According to r2SCAN+D4, BiLi3SeBr4 (space group R3m) has an electron effective mass of 0.41 m_e.
At the r2SCAN level, calcite-type InBO3 shows an electron effective mass of 0.45 m_e.
At the r2SCAN+rVV10 level, ZnScRbPo3 (space group Cmcm) shows an electron effective mass of 0.68 m_e.
According to r2SCAN+rVV10, BaTl2Se2 (space group R-3m) has an electron effective mass of 0.47 m_e.
According to r2SCAN+D4, NbHfHS4 (space group P63/mmc) has an electron effective mass of 0.52 m_e.
At the r2SCAN+rVV10 level, NbTlOCl4 (space group C2) shows an electron effective mass of 1.36 m_e.
At the r2SCAN level, cubic CaSiO3 perovskite shows an electron effective mass of 0.40 m_e.
According to r2SCAN, Zr2Cd5S4Cl10 (space group P-3m1) has an electron effective mass of 0.98 m_e.
At the r2SCAN level, TaSn2AlO8 (space group P2) shows an electron effective mass of 0.45 m_e.
According to r2SCAN+U, Cu2NiSiO5 (space group C2/m) has an electron effective mass of 2.33 m_e.
At the HSE06 with spin-orbit coupling where it matters level, CdI2-type SiS2 (space group P-3m1) shows an electron effective mass of 0.39 m_e.
According to r2SCAN+rVV10, GaFeTl2Se4 (space group I-42m) has an electron effective mass of 0.88 m_e.
At the r2SCAN+D4 level, tetragonal CuI shows an electron effective mass of 0.25 m_e. Measurements on CuI (F-43m) find an electron mass of 0.3 m_e (from emission band temperature shift, exciton-electron collision emission).
At the r2SCAN level, LuCuSe2 (space group P3m1) shows an electron effective mass of 0.71 m_e.
According to r2SCAN, PbTa2O6 (space group P-31m) has an electron effective mass of 0.98 m_e.
According to r2SCAN+rVV10, LiBaP (space group P63/mmc) has an electron effective mass of 0.45 m_e.
According to r2SCAN+rVV10, SnS2 (space group I-42d) has an electron effective mass of 0.34 m_e.
According to r2SCAN+rVV10, KGeAs (space group P63mc) has an electron effective mass of 0.12 m_e.
According to r2SCAN+U, MnNiLa2O6 (space group I4/m) has an electron effective mass of 1.15 m_e.
According to r2SCAN, SnZrN2 (space group R3m) has an electron effective mass of 0.47 m_e.
According to r2SCAN, Si2H (space group R-3m) has an electron effective mass of 0.32 m_e.
According to r2SCAN, Si2PH (space group Pnma) has an electron effective mass of 0.63 m_e.
At the r2SCAN level, YPb2SbO6 (space group Fm-3m) shows an electron effective mass of 0.33 m_e.
At the r2SCAN+rVV10 level, HgRbSeBr (space group C2221) shows an electron effective mass of 0.46 m_e.